First-principles data

crystal & space group & method & volume [Å³/atom] \\
\hline
W₂Mo₂NbCrC₆ & Cm, monoclinic & SevenNet-l3i5 (machine-learned potential) & 10.3 \\